Computed values

As4P [Cm], neutral P-on-As antisite (site 8 of 8), 30-atom cell, P-rich by optB86b-vdW (remark: doubtful: it includes the strain energy of another functional's geometry) → formation energy E_f 0.07 eV
Ba₄F₄I₃Cl [I4mm, no. 107] by r²SCAN+D4 (remark: doubtful: it includes the strain energy of another functional's geometry) → BaFI–BaFCl mixing energy (P4/nmm endmembers as reference) 18.22 meV/atom
D022 TaAl₃, neutral Ta antisite on the Al site (Ta_Al) (site 2 of 2), periodic cell with 36 atoms by DFT-PBE → density of states within about 0.4 eV of the Fermi energy 0.283 states/eV per atom
TlLiIBr [R3m, no. 160] by rev-vdW-DF2 → calculated E_g 1.84 eV
ordered Sn₀.₅Si₀.₅C [P6₃mc, no. 186] by DFT-r2SCAN → calculated E_g 1.40 eV
CoPtNi [P3m1] by DFT-PBEsol → magnetization M 0.89 μ_B/atom
ordered AlP₀.₅As₀.₅ (010) [Cm, no. 8], 6.0 Å thick layer by HSE06+D4 → IP 5.95 eV
TiVO₄ (100) [I4̄m2, no. 119], 7.5 Å thick layer by DFT-r2SCAN → magnetization M 0.17 μ_B/atom
YB₂, (11-20) film, around 10 angstroms thick, outermost yttrium swapped out for zirconium by DFT (LDA) → workfunction 3.77 eV
In₂GaN₃ [P3m1, no. 156], neutral Ga vacancy (V_Ga) (site 2 of 2), 36-atom supercell, referenced to the pure elements by DFT-PBEsol → formation energy E_f 7.01 eV
orthorhombic SiS₂ [Ibam, no. 72], O atom occupying a S lattice site (O_S), 1 out of 24 by MACE-MPA-0+D3(BJ) (machine-learned potential) → substitution energy -2.39 eV
ordered SrSe₀.₅S₀.₅ (110) [P4/mmm, no. 123], 6.2 Å thick layer by DFT-PBE → EA 1.94 eV
Si4GeC3 [P-43m], As substituting for Ge, 1 in 4 by DFT-r2SCAN → density of states within about 0.4 eV of the Fermi energy 0.040 states/eV per atom
Pb₂Bi₂Te₅ [P3̄m1, no. 164], neutral interstitial Pb (Pbᵢ), 36-atom supercell, referenced to the pure elements by DFT-r2SCAN (remark: doubtful: it includes the strain energy of another functional's geometry) → formation energy E_f 0.34 eV
LaPd₂Ge₂ [I4/mmm, no. 139] by DFT-PBEsol → density of states within about 0.2 eV of the Fermi energy 0.568 states/eV per atom
PbSnSeTe (112̄0) [R3m, no. 160], 4.4 Å thick layer by HSE06@PBE → calculated E_g 1.51 eV